Calculated properties

- Mn2SiO3(OH)2·H2O in Pca2_1: r²SCAN+U+rVV10 m_h* (DOS) 18 m_e, valence-band effective DOS at room temperature 1.9e+21 per cm³, energy separation to the next valence band of the same spin 0.00 eV
- La5Bi3Br in P6_3/mcm: r²SCAN+rVV10 La 5d partial density of states at the Fermi level per eV per La atom 0.77, La 4f partial density of states at the Fermi level per eV per La atom 0.084, Bi 6s partial density of states at the Fermi level per eV per Bi atom 0.005, Bi 6p partial density of states at the Fermi level per eV per Bi atom 0.079, Br 4p partial density of states at the Fermi level per eV per Br atom 0.020
- La2Ga3Si in Fmmm: DFT (r2SCAN) Im ε_inter at ħω = 3 eV 16, Im ε_inter at ħω = 5 eV 8.8
- Fr5CuSb2 in R-3m: r²SCAN+rVV10 average Bader volume per Fr atom 44.5 Å3, average Bader volume per Cu atom 25.9 Å3, average Bader volume per Sb atom 57.7 Å3